Simulation summary

HSE06 run on YZnAsO (space group R-3m) finished: average volume per atom = 17 A^3/atom
HSE06 run on Rb2MnI4 (space group I4/mmm) finished: highest Gamma-point phonon wavenumber of the calculated cell = 146.9 1/cm, maximum site-projected spin moment = 4.666 μ_B
LDA run on Ba2Cu3Ga (space group Pmm2) finished: average DOS within approximately ±0.2 eV of the Fermi level = 0.654 states/eV per atom
HSE06 run on TiPd7 (space group Fm-3m) finished: ΔE_f = -0.4 eV atom⁻¹
PET-OMat-S (machine-learned potential) run on NaLiMgS2 (space group P3m1) (remark: without LO-TO splitting) finished: highest optical phonon frequency at Γ = 394 1/cm
r²SCAN run on Mn2Sb (space group P4/nmm) (remark: not the ground state; doubtful; without LO-TO splitting) finished: highest optical phonon frequency at Γ = 213 1/cm
HSE06 run on Tl2HfBr6 (thallium hafnium bromide) (space group C2/m) (remark: without LO-TO splitting) finished: highest optical phonon frequency at Γ = 200 1/cm
HSE06 run on NaClF6 (space group R-3) finished: electron effective mass m* = 1.75 m0
PET-MAD-S 1.6 (machine-learned potential) run on CaAlF6 (space group Fm-3m) finished: softest optical mode frequency at q = 0 (negative if unstable) = -45.59 1/cm
PBEsol run on Mg4ScAg (space group P4/mmm) finished: bulk modulus B_0 = 49 GPa
PBEsol run on Cu4AlGaS6 (space group Cm) finished: average DOS within approximately ±0.4 eV of the Fermi level = 0.491 states/eV per atom
PBEsol run on enargite-type copper thiophosphate, biaxial ε_∥ = -1.5%, (010) plane (remark: doubtful) finished: total (electronic + ionic) dielectric constant = 11
LDA run on Cu2In (space group Cmcm), biaxial ε_∥ = +1.5%, (001) plane finished: average DOS within approximately ±0.2 eV of the Fermi level = 0.264 states/eV per atom, strain energy E_s = 2.482 meV/atom, average in-plane stress (σ_xx + σ_yy)/2 (tensile > 0) = 1.930 GPa
LDA run on alpha-germanium telluride (space group R3m), strained +1.8% in shear between [11-20] and [1-100] finished: strain energy E_s = 1.169 meV/atom, shearing stress = 0.799 GPa
SOGGA11 run on LuAlCO (space group R-3m) finished: electron effective mass m* = 0.39 m0
r²SCAN run on BaIn2Sb (space group P4mm) finished: ρλ figure of merit for basal-plane transport = 28.84 10⁻¹⁶ Ω m², ρλ along the c-axis = 391.9 10⁻¹⁶ Ω m²
PBEsol run on InGa4Sb2P3 (space group Cm) finished: ΔE_f = -0.2 eV atom⁻¹
PBEsol+SOC run on In2Al2AsP3 (space group P3m1) finished: ΔE_f = -0.3 eV atom⁻¹
r²SCAN run on In3Ga5As8 (space group R3m) finished: average volume per atom = 25 A^3/atom
HSE06+D3(BJ) run on Hf2TeSeS8 (space group P-1) finished: ΔE_f = -0.9 eV atom⁻¹
PBEsol run on Cd2Mg2SeTe3 (space group P3m1), strained +4.5% in shear between [1-100] and [11-20] finished: strain energy E_s = 2.566 meV/atom, shearing stress = 0.572 GPa
MS-PBEl run on AlAg2 (space group I4/mmm) finished: average volume per atom = 16 A^3/atom
MS-PBEl run on YMnPb (space group P63/mmc) finished: average volume per atom = 24 A^3/atom
TM run on ScZrLiZn (space group P4mm) finished: average DOS within approximately ±0.2 eV of the Fermi level = 1.030 states/eV per atom, average Fermi velocity = 1.616 10⁵ m/s